First-principles data

With transition-state theory on optB88-vdW//r2SCAN+rVV10, we obtain for the reaction [C6H6N]* + HfCp2Cl2 → Cl* + [C6H6N]Hf(C5H5)2Cl (HfCp2Cl2 = dichlorobis(cyclopentadienyl)hafnium) at a full inhibitor layer of aniline (bound by aniline → C6H6N* + ½ H2; 5.4 per nm²) on clean (111) surface of copper (1.48 nm² cell, gas at 10 Pa) (remark: not checked against measurements; a surface atom is drawn up, over an unknown barrier; with estimated vibrations) an E_a for desorption of the gaseous product (Arrhenius, 250 °C) of 1.35 eV and a lg(k_des/s⁻¹) for gaseous product desorption, T = 250 °C of 5.7.
Calculations on Mg substituting for Mo at the (112)[1-10] symmetric tilt grain boundary in C11b MoSi2 (one solute atom per 0.82 nm²) with GGA-PBEsol (remark: not checked against measurements) yield a Rice-Wang strengthening energy per solute atom (positive = strengthening, negative = embrittling), solute in its most stable site on either fracture surface of -1.79 eV.
Calculations on Zn(Me-amd) adsorbed on Rh(111) (Me-amd: N,N'-dimethylacetamidinate) with RPBE//rev-vdW-DF2 (remark: the same calculation in rev-vdW-DF2 missed its lab check) yield a formation energy ΔE_f with respect to solid zinc and gaseous CH₄, NH₃ and H₂ of 5.05 eV.
Calculations on Pd₂Be in I4/mmm with RPBE + Boltzmann transport (remark: the same calculation in r2SCAN missed its lab check) yield an a-axis electron mean free path at 295 K, ρλ/ρ_ph of 27.3 nm, an EMFP at 295 K, ∥ c (ρλ product / phonon-limited resistivity) of 19.3 nm, a current-weighted average electronic mean free path in the a direction at 295 K of 29.9 nm and a current-weighted average electronic mean free path in the c direction at 295 K of 20.9 nm.
Calculations on CHF₃ on amorphous Si₃N₄ (4.3 NH₂ and 4.3 NH per nm²) (coverage 0.86 per nm², intact) with r2SCAN+rVV10 (remark: one small patch, and a learned potential made the glass; the surface is metastable, as it has a lower form) yield a Bader charge on the adsorbate (net, positive for electron loss) of -0.05 e and a ΔE_vac on adsorption of 0.45 eV.
Calculations on a C atom (in C4H12HfO4; bonded to 3 H and O; one of 4 alike) of reacted Hf(OMe)4 (turned into C4H12Cl2HfO4 (with Cl2 from the slab, on Si)) on Si(100)-(2×1) with the dangling bond of every dimer atom saturated by one Cl (coverage 0.85 per nm²) with r2SCAN ΔSCF on r2SCAN+rVV10 geometries (remark: its lab check passed, but had no case like this; other products may be lower) yield a binding energy E_b of the carbon 1s level with respect to the vacuum level of the surface without adsorbates (calibrated to one measured line) of 291.74 eV.
Calculations on the gas-phase reaction MgCl(OtBu) → MgCl + OtBu with a collision-limit estimate on PBE0-D3(BJ) (remark: not checked against measurements) yield an upper limit of log10 k∞ (k∞ in s⁻¹) at 200 °C of -22.7, an upper limit of log10 k∞ (k∞ in s⁻¹) at 300 °C of -15.5 and an upper limit of log10 k∞ (k∞ in s⁻¹) at 400 °C of -10.4.
Calculations on cleavage on the (001) plane of TiAl in P4/mmm (L10 structure, cut between atomic planes 2.03 Å apart, with Ti outermost on one side and Al on the other) with r²SCAN (remark: r2SCAN probably overstates the clean faces' magnetism) yield a normal traction T_n at rigid opening δ = 0.15 Å of 9.66 GPa, a normal traction T_n at rigid opening δ = 0.3 Å of 16.3 GPa, a normal traction T_n at rigid opening δ = 0.45 Å of 20.9 GPa, a normal traction T_n at rigid opening δ = 0.6 Å of 23.8 GPa, a normal traction T_n at rigid opening δ = 0.8 Å of 25.1 GPa and a normal traction T_n at rigid opening δ = 1.05 Å of 23.8 GPa.
Calculations on a Pt substitutional on Ga in IGZO in P2/m (with its cations ordered, net spin 1 μB at charge +2 and 0 μB at charge +1) with HISS (remark: such values missed their lab check) yield a classical (Franck-Condon) emission energy for radiative electron capture at charge +2 of 2.17 eV and a vertical photoionization energy for hole emission from charge state +2 of 1.87 eV.
Calculations on Ti on Ta's site in amorphous Cu50Ta50 (mean over sites) with RPBE on r2SCAN geometries (remark: the same calculation in r2SCAN missed its lab check; a learned potential made the glass; only 2 sites gave a value; sites were chosen for an easy hop of the host's atom) yield an excess activation energy of vacancy-mediated hopping over Ta's own (hop barrier difference less vacancy binding) of -0.32 eV.
With PBEsol on r2SCAN+rVV10 geometries, we obtain for a polar orthorhombic Hf₀.₅Zr₀.₅O₂(111) thin film (space group Pca2_1) with platinum (111) top and bottom electrodes shorted together (6 cation planes thick, ordered alloy, fcc Pt strained to fit the film, abrupt single-domain model, polarization counted from cubic fluorite, polarized from bottom to top, with one O vacancy in the outermost layer at the bottom interface, one per 45 Å², neutral cell) (remark: not checked against measurements; an electrode reconstructed) a formation energy of a vacancy with respect to O₂ at 0 K, without correction of 2.33 eV.
Calculations on Al adatom on free-standing 1L 1H-WS₂ with one top-face S atom exchanged for O (where it lands from below) with r2SCAN+rVV10 (remark: this method missed its lab check) yield a z coordinate relative to the sheet's mid-plane of -3.36 Å.
Calculations on a C atom (in C6H17N2OZr; bonded to 3 H and C; one of 2 alike) of the adsorbed product of the step O-Zr(NEtMe)3* + H2O → O-Zr(NEtMe)2(OH)* + HNEtMe (earlier: Zr(NEtMe)4 binds at O-H and loses NEtMe as HNEtMe) on α-cristobalite SiO2(101) with 4.9 single silanols per nm² (coverage 0.61 per nm²) with HSE06 ΔSCF on r2SCAN+rVV10 geometries (remark: its lab check passed, but had no case like this; the product may have lower forms) yield a binding energy E_b of the carbon 1s level with respect to the vacuum level of the surface without adsorbates (calibrated to one measured line) of 289.73 eV.
With ωB97M-V//ωB97X-D3(BJ), we obtain for gas-phase negative ion formation via e⁻ + PtBr(CO) → Pt(CO)⁻ + Br (remark: not checked against measurements; unsure, as CCSD(T) disagrees) a 0 K thermochemical threshold energy of 1.76 eV.
With r2SCAN+rVV10//rev-vdW-DF2, we obtain for Al(CH₃)₂* dissociation into Al(CH₃)* and CH₃* on the Al/Ir-terminated IrAl(110) surface (remark: the same calculation in rev-vdW-DF2 missed its lab check) a transition-state energy relative to the adsorbed reactant of 0.15 eV.
With r²SCAN, we obtain for an In substitutional on Hf in baddeleyite-type hafnia (charge -1) a Q_Hf (Bader, single atom at r = 3.5 Å from the defect centre) of 2.65 e, a Q_Hf (Bader, single atom at r = 3.6 Å from the defect centre) of 2.65 e, a Q_O (Bader, single atom at r = 3.6 Å from the defect centre) of -1.30 e and a Q_Hf (Bader, single atom at r = 3.9 Å from the defect centre) of 2.63 e.
Calculations on a Si atom (bonded to H and Cl, and to 2 Ni of the surface) of intact adsorbed SiH3Cl on clean (110) surface of NiAl (coverage 1.08 per nm²) with r2SCAN on r2SCAN+rVV10 geometries (remark: partly dissociated, with a bond stretched by over 18%; at best metastable, as a reacted form is lower) yield a ground-state partial charge on Si from Bader analysis of 1.91 e, a Bader charge on Si in the core-hole state, including the charge of the hole of 0.78 e and a Bader electrons gained by the adsorbate upon core-hole creation (overestimates the charge transfer) of 1.59.
With PBEsol + Boltzmann transport with a constant relaxation time, we obtain for CaAuIn in Pnma (r2SCAN structure, axes b < a < c) (remark: the same calculation in r2SCAN missed its lab check on Hall coefficients for a constant mean free path) a weak-field ordinary Hall coefficient at 295 K with the magnetic field along the a axis of 3.25 ×10⁻¹⁰ m³/C, a weak-field ordinary Hall coefficient at 295 K with the magnetic field along the b axis of -5.73 ×10⁻¹⁰ m³/C, a low-field ordinary Hall coefficient R_H at 295 K for B ∥ c of -3.18 ×10⁻¹⁰ m³/C and an ordinary ⟨R_H⟩ (295 K, B → 0, orientation average) of -1.89 ×10⁻¹⁰ m³/C.
Calculations on gaseous SnOF (name: fluorooxotin) with binary-encounter-Bethe (BEB) theory on Hartree-Fock orbitals with an ωB97M-V threshold (remark: not checked against measurements) yield a Maxwellian-averaged ionization rate coefficient at an electron temperature of 2 eV of 9e-17 m³/s, a Maxwellian-averaged ionization rate coefficient at an electron temperature of 3 eV of 8.3e-16 m³/s, a Maxwellian-averaged ionization rate coefficient at an electron temperature of 5 eV of 6e-15 m³/s and a Maxwellian-averaged ionization rate coefficient at an electron temperature of 10 eV of 3.4e-14 m³/s.
With r2SCAN+rVV10, we obtain for H2O adsorbed on fluorinated hexagonal La2O3(0001), with 15.0 F per nm² (coverage 0.83 per nm², intact) (remark: one of several forms of this termination; the surface is metastable, as it has a lower form; a bond of the surface opens) a surface preparation energy (distortion to the adsorption geometry) of 0.23 eV, an adsorbate deformation energy of 0.01 eV, an adsorbate-surface interaction energy relative to the deformed fragments of -1.07 eV, an E_ads,nl (nonlocal dispersion part of the adsorption energy) of -0.12 eV, a change in zero-point energy upon adsorption of 0.12 eV and a maximum adsorbate vibrational wavenumber (harmonic approximation) of 3759 1/cm.
With ωB97X-D3(BJ), we obtain for the transition state of the gas-phase ligand exchange IrF6 + SiH2I2 → IrF5I + SiH2FI (quartet path, step 2 of 2) a silicon–fluorine distance for the bond that the reaction forms of 1.64 Å and a Si-F MBO (bond formed on reaction) of 0.89.
With r2SCAN+rVV10, we obtain for scandium-doped HfO₂, antipolar orthorhombic phase (Pbca), 6.25% of cation sites doped, 1.56% of oxygen sites vacant as compensation (clamped to the polar phase's (001) plane at -3% biaxial strain, in its own lowest orientation, one quasi-random Hf30Sc2O63 cell) an average AIM (Bader) charge of Sc of 2.11 e, an average AIM (Bader) charge of Hf of 2.72 e and an average AIM (Bader) charge of O of -1.36 e.
With r²SCAN, we obtain for a near-interfacial Si DB (three back bonds to C) with added H in a stack of Al₂O₃ on (0001)-face 4H-SiC (0.9 Å into the 4H-SiC from interface 1, the Si face, (0001), of 4H-SiC against Al2O3) (remark: one site in one model; a lower structure may be missing; the same calculation in HSE06 missed its lab check) an E_b(H) at constant q = 0 (vs. free H atom, E_b > 0 means bound) of 3.93 eV, a binding energy with respect to free atomic hydrogen (positive when bound) for E_F at the valence band edge of 4H-SiC of 2.80 eV, a H binding energy E_b (free-atom reference, positive if bound, E_F at 4H-SiC midgap) of 3.93 eV and a H binding energy E_b (free-atom reference, positive if bound, E_F at the 4H-SiC CBM) of 3.46 eV.
With RPBE ΔSCF on r2SCAN+rVV10 geometries, we obtain for a surface W atom (bonded to 10 W, and to 2 C of the adsorbate; 0.1 Å above the adsorbate-free surface's top heavy atom; one of 2 alike) beside intact adsorbed aniline on pristine tungsten (110) substrate (coverage 0.88 per nm²) (remark: its lab check passed, but had no case like this) a BE(W 4f7/2) relative to the Fermi edge with single-line experimental calibration of 31.27 eV and a W 4f7/2 relative binding energy (substrate line set to zero) of -0.12 eV.
With CCSD(T)//ωB97X-D3(BJ), we obtain for the reaction Ni(CO)₂(PH₃)(g) + e⁻ → Ni(CO)(PH₃)⁺(g) + CO(g) + 2e⁻ (remark: not checked against measurements; some of this molecule's thresholds have a large triples correction) a 0 K thermochemical threshold energy of 8.59 eV.
Calculations on HCOO(ads) → CO₂(ads) + H(ads) on the Ru(0001) surface with harmonic transition-state theory on r2SCAN+rVV10//rev-vdW-DF2 (remark: the same calculation in rev-vdW-DF2 missed its lab check on barriers) yield a log₁₀ of the forward rate constant k_f (s⁻¹) at 200 °C of 7.5, a log₁₀ of the forward rate constant k_f (s⁻¹) at 300 °C of 8.4, a log₁₀ of the forward rate constant k_f (s⁻¹) at 400 °C of 9.1 and a log10(k_rev/s⁻¹) at 300 °C, per site at unit coverages of 8.3.
Calculations on [RuF₃(H₂O)₃] = [RuF₃(OH)(H₂O)₂]⁻ + H⁺ in aqueous solution with PBE0-D3(BJ)/SMD//B3LYP-D4 with no outer waters and a literature proton hydration energy (remark: the same calculation in ωB97M-V/SMD missed its lab check; the method's mean absolute error on like measurements is 4.1 log units) yield a pKa (25 °C) of 7.7.
Calculations on solid Cu(C5H2F7N2)2 (C5H2F7N2 has SMILES N=C(C(F)=C([NH-])C(F)(F)F)C(F)(F)F) (molecular crystal, space group P-1, 4 formula units per primitive cell) with r2SCAN-D4//rev-vdW-DF2 (remark: the same calculation in rev-vdW-DF2 missed its lab check on differences between like compounds) yield a static sublimation energy without vibrational contributions of 124.1 kJ mol⁻¹, an approximate solid-to-gas enthalpy change at 298 K (static energy change − 2RT) of 119.1 kJ mol⁻¹ and a van der Waals (D4) contribution to the static-lattice sublimation energy of 70.5 kJ mol⁻¹.
Calculations on diffusion of the Si vacancy in bulk tetragonal WSi2 with GGA-PBEsol (remark: the same calculation in r2SCAN missed its lab check) yield an E_m of 0.67 eV.
Calculations on nitrogen substituting for oxygen in amorphous gallium zinc oxide with Ga:Zn = 1:1 (at an O site originally bonded to Ga at 1.80 Å, Zn at 1.85 Å, Zn at 1.96 Å) with HSE06 (relaxed in HSE06) (remark: a learned potential made the glass; not checked against measurements, and a related check on crystals missed; one site in one model) yield a ΔE for filling V_O with ½N₂ (q = 0 → -1, E_F = E_CBM, negative if favorable) of 0.40 eV and a ΔE for filling V_O with ½N₂ (q = +2 → -1, E_F = E_CBM, negative if favorable) of -1.25 eV.
Calculations on layered hexagonal (held flat) ZnO with Li on 8.33% of the cation sites and Ga on 8.33% of the cation sites (stress-free, one quasi-random Zn40Li4Ga4O48 cell) with r²SCAN (remark: not checked against measurements) yield a relative energy with respect to the wurtzite phase of 81.7 meV per formula unit.
With HSE, we obtain for a Co substitutional on Hf in ordered Hf₀.₅Zr₀.₅O₂ in Pc (net spin 5 μB at charge 0 and 4 μB at charge -1) (remark: the same atoms are lower as another defect; such energies were too low in their lab check) a classical (Franck-Condon) emission energy for radiative electron capture at charge 0 of 3.45 eV.